Calculated properties

Formula	Symmetry	System	measured	Theory	Remark	Result
ordered Sn0.5Si0.5O2	I-4, no. 82	-1.2% uniaxial strain along [001]	-	PBEsol	doubtful	hole mass (harmonic mean over directions) 4.384 m_e
CdTe	-	+0.5% biaxial strain in the (001) plane	unstrained CdTe (F-43m): hole mass = 0.63 m_e	LDA	-	hole mass (harmonic mean over directions) 0.119 m_e; energy relative to the unstrained cell 0.075 meV/atom; mean in-plane stress, positive in tension 0.214 GPa
SiC	P3m1	at 5 GPa	SiC (6H, P63mc): hole mass = 1 m_e (p-type, Hall measurements)	mBJ	-	hole mass (harmonic mean over directions) 0.581 m_e
zinc-blende GaP	F-43m	+0.5% biaxial strain in the (001) plane	unstrained GaP (F-43m): hole mass = 0.5 m_e (298 K), shear modulus = 56.5 GPa, Young's modulus = 140 GPa, Poisson's ratio = 0.31 (single crystal)	PBEsol	-	hole mass (harmonic mean over directions) 0.204 m_e; shear modulus (Hill average) 52.81 GPa; Young's modulus (Hill average) 130.7 GPa; energy relative to the unstrained cell 0.403 meV/atom; Poisson's ratio (Hill average) 0.238
B2NP	P-4m2	-	-	PBE	-	hole mass (harmonic mean over directions) 0.280 m_e
cubic BaF2	-	at 10 GPa	-	LDA (VWN)	doubtful	hole mass (harmonic mean over directions) 2.845 m_e
Na2O	Fm-3m, no. 225	-	-	PBEsol	doubtful	hole mass (harmonic mean over directions) 4.786 m_e
Na4H3I	Pm-3m, no. 221	-	-	MS2	-	hole mass (harmonic mean over directions) 1.391 m_e
ordered Rb0.75Li0.25I	Pm-3m, no. 221	-	-	rev-vdW-DF2	-	hole mass (harmonic mean over directions) 0.906 m_e
ScYN2	R3m, no. 160	-	-	PBE	doubtful	hole mass (harmonic mean over directions) 1.615 m_e
SrAlSiH	P3m1, no. 156	-	-	GLLB-SC	-	hole mass (harmonic mean over directions) 0.951 m_e
antifluorite K2Te	-	-	-	r²SCAN	doubtful	hole mass (harmonic mean over directions) 2.666 m_e
ZnSe	-	-	hole mass = 0.6 m_e (zincblende)	revPBE	-	hole mass (harmonic mean over directions) 0.243 m_e
rhombohedral KNbO3	R3m, no. 160	at 4 GPa	-	WC	doubtful	hole mass (harmonic mean over directions) 1.452 m_e
anatase TiO2	-	-1% biaxial strain in the (001) plane	unstrained TiO2 (anatase, I41/amd): hole mass = 0.8 m_e	r²SCAN	-	hole mass (harmonic mean over directions) 1.507 m_e; energy relative to the unstrained cell 2.299 meV/atom; mean in-plane stress, positive in tension -3.051 GPa
LiYTe2	R-3m, no. 166	-	-	PBEsol	-	hole mass (harmonic mean over directions) 0.456 m_e; shear modulus (Hill average) 22.17 GPa; Young's modulus (Hill average) 55.27 GPa; elastic constant C11 73.98 GPa; elastic constant C12 20.64 GPa
MgZn2Se2Te	P3m1, no. 156	-	-	PBE+D3(BJ)	-	hole mass (harmonic mean over directions) 0.249 m_e
CuScO2	R-3m	on the lattice of CuInO2	-	LDA	doubtful	hole mass (harmonic mean over directions) 0.986 m_e
MgZn2Te3	I-4m2	-	-	PBEsol	-	hole mass (harmonic mean over directions) 0.248 m_e; shear modulus (Hill average) 18.42 GPa; Young's modulus (Hill average) 48.64 GPa; elastic constant C11 75.46 GPa; elastic constant C12 22.20 GPa
AlN	-	-1% biaxial strain in the (0001) plane	-	r²SCAN+rVV10	-	hole mass (harmonic mean over directions) 0.694 m_e; energy relative to the unstrained cell 3.416 meV/atom; mean in-plane stress, positive in tension -5.150 GPa
ordered Mg0.5Zn0.5Se	P3m1, no. 156	-	-	WC	-	hole mass (harmonic mean over directions) 0.331 m_e
CdSnS2	P-4m2, no. 115	-	-	r²SCAN	-	hole mass (harmonic mean over directions) 0.771 m_e
NaCl-type SrO	-	+0.5% biaxial strain in the (111) plane	-	PBEsol+D3(BJ)	-	hole mass (harmonic mean over directions) 0.811 m_e; energy relative to the unstrained cell 0.451 meV/atom; mean in-plane stress, positive in tension 0.957 GPa